DFT results

| Crystal | System | Functional | Calculated lowest direct band-gap energy E_dir [eV] | measured |
|---|---|---|---|---|
| rhombohedral KIO3 | relaxed from R3 | HSE06@PBE | 3.494 | KIO3 (P1): optical gap 4.02 eV (single crystal, 298 K, optical absorption edge) |